amorphous phase of In-Ga-Zn-O with 1:3:2 cation stoichiometry, O atom (bonded to 2 In, 1 Ga and 1 Zn; 3.42 Å from the defect) at an O vacancy holding one H (charge -1; as H on metal; the missing O was bonded to 3 Ga; nearest metals Ga at 1.4 Å, In at 2.1 Å, Zn at 2.4 Å, Ga at 3.3 Å and Ga at 3.4 Å)
functional: r2SCAN meta-GGA
remark: not checked against measurements; a learned potential made the glass; metals trap two of the electrons, and in HSE06 such forms are almost never as stable as charge +1; without the cell's charged background, about 0.2 eV higher per unit of positive charge; with the core hole its sign may differ
initial-state O 1s binding-energy shift (relative to its element's mean in the defect-free film): 0.24 eV
initial-state O 1s binding-energy shift (relative to the same atom without the defect): -0.14 eV

InGaZnO4 in the amorphous state, O atom (bonded to 1 In, 1 Ga and 2 Zn; 3.09 Å from the defect) at an O vacancy (charge 0; the missing O was bonded to 2 Ga and 1 Zn; nearest metals Ga at 1.1 Å, Zn at 2.1 Å, Ga at 2.8 Å, Ga at 3.0 Å and Ga at 3.2 Å)
functional: r2SCAN meta-GGA
remark: not checked against measurements; a learned potential made the glass; with the core hole its sign may differ
initial-state O 1s binding-energy shift (relative to its element's mean in the defect-free film): 0.10 eV
initial-state O 1s binding-energy shift (relative to the same atom without the defect): -0.12 eV

amorphous In-Ga-Zn oxide (In:Ga:Zn = 1:2:1), O atom (bonded to 1 In and 2 Ga; 2.73 Å from the defect) at an O vacancy holding one H (charge -1; as H on metal; the missing O was bonded to 1 In, 2 Ga and 1 Zn; nearest metals Zn at 1.8 Å, In at 2.2 Å, Ga at 2.4 Å, Ga at 3.1 Å and Zn at 3.4 Å)
functional: r2SCAN meta-GGA
remark: not checked against measurements; a learned potential made the glass; it may ionize in a larger cell; metals trap two of the electrons, and in HSE06 such forms are almost never as stable as charge +1; without the cell's charged background, about 0.2 eV higher per unit of positive charge; with the core hole its sign may differ
initial-state O 1s binding-energy shift (relative to its element's mean in the defect-free film): 0.10 eV
initial-state O 1s binding-energy shift (relative to the same atom without the defect): 0.23 eV

amorphous phase of In-Ga-Zn-O with 4:1:1 cation stoichiometry, O atom (bonded to 3 In; 3.96 Å from the defect) at an O vacancy holding one H (charge -1; as H on metal; the missing O was bonded to 2 In and 2 Ga; nearest metals Ga at 1.8 Å, Ga at 2.2 Å, In at 2.3 Å, In at 2.3 Å and Ga at 3.4 Å)
functional: r2SCAN meta-GGA
remark: not checked against measurements; a learned potential made the glass; the structure isn't a minimum in HSE06; it may ionize in a larger cell; metals trap two of the electrons, and in HSE06 such forms are almost never as stable as charge +1; without the cell's charged background, about 0.2 eV higher per unit of positive charge; with the core hole its sign may differ
initial-state O 1s binding-energy shift (relative to its element's mean in the defect-free film): -0.44 eV
initial-state O 1s binding-energy shift (relative to the same atom without the defect): -0.04 eV

amorphous phase of In-Ga-Zn-O with 2:3:1 cation stoichiometry, O atom (bonded to 2 In, 1 Ga and 1 Zn; 3.24 Å from the defect) at an O vacancy holding two H (charge +2; as one H on metal and a hydroxyl; the missing O was bonded to 1 In and 2 Ga; nearest metals Ga at 2.0 Å, In at 2.0 Å, Ga at 2.5 Å, Zn at 3.5 Å and Ga at 3.5 Å)
functional: r2SCAN meta-GGA
remark: not checked against measurements; a learned potential made the glass; without the cell's charged background, about 0.2 eV higher per unit of positive charge; with the core hole its sign may differ
initial-state O 1s binding-energy shift (relative to its element's mean in the defect-free film): -0.15 eV
initial-state O 1s binding-energy shift (relative to the same atom without the defect): 0.18 eV

amorphous In-Ga-Zn oxide (In:Ga:Zn = 1:1:2), O atom (neighbours Zn at 1.88 Å (which has 3 O), In at 2.12 Å (5 O), In at 2.19 Å (5 O); 2.44 Å from the defect) at an O vacancy (charge +2; the missing O was bonded to 1 In and 3 Zn; nearest metals In at 2.1 Å, Zn at 2.3 Å, Zn at 2.5 Å, Zn at 2.8 Å and Ga at 3.4 Å)
functional: r2SCAN meta-GGA
remark: not checked against measurements; a learned potential made the glass; without the cell's charged background, about 0.2 eV higher per unit of positive charge; with the core hole its sign may differ
initial-state O 1s binding-energy shift (relative to its element's mean in the defect-free film): -0.04 eV
initial-state O 1s binding-energy shift (relative to the same atom without the defect): 0.60 eV

amorphous In-Ga-Zn oxide (In:Ga:Zn = 2:2:1), O atom (bonded to 1 In, 1 Ga and 1 Zn; 3.54 Å from the defect) at interstitial H (charge +1; as a hydroxyl; nearest metals Zn at 2.4 Å, In at 2.6 Å, In at 2.7 Å, Zn at 2.8 Å and Ga at 2.9 Å)
functional: r2SCAN meta-GGA
remark: not checked against measurements; a learned potential made the glass; without the cell's charged background, about 0.2 eV higher per unit of positive charge; with the core hole its sign may differ
initial-state O 1s binding-energy shift (relative to its element's mean in the defect-free film): 0.20 eV
initial-state O 1s binding-energy shift (relative to the same atom without the defect): -0.12 eV

a-In-Zn-O (cation ratio In:Zn = 2:1), O atom (bonded to 3 In; 3.50 Å from the defect) at interstitial H (charge -1; as a hydroxyl; nearest metals Zn at 2.6 Å, In at 2.7 Å, In at 2.8 Å, Zn at 2.9 Å and In at 3.1 Å)
functional: r2SCAN meta-GGA
remark: not checked against measurements; a learned potential made the glass; it may ionize in a larger cell; metals trap two of the electrons, and in HSE06 such forms are almost never as stable as charge +1; without the cell's charged background, about 0.2 eV higher per unit of positive charge; with the core hole its sign may differ
initial-state O 1s binding-energy shift (relative to its element's mean in the defect-free film): -0.22 eV
initial-state O 1s binding-energy shift (relative to the same atom without the defect): -0.03 eV